1. Ge(100)-(2×1), with one H on each dimer atom, etch step (*Ge)2(*GeH)Ge(OH) + H2O(g) → (*Ge)2Ge(OH)2 + *GeH2 (H2O breaking the Ge-Ge dimer bond), 1.28 nm² cell: r2SCAN+rVV10 Ge-O distance at the transition state (a bond that the reaction forms) 2.14 Å, Ge-H distance at the transition state (a bond that the reaction forms) 2.45 Å, O-H distance at the transition state (a bond that the reaction breaks) 0.98 Å, Ge-Ge distance at the transition state (a bond that the reaction breaks) 3.20 Å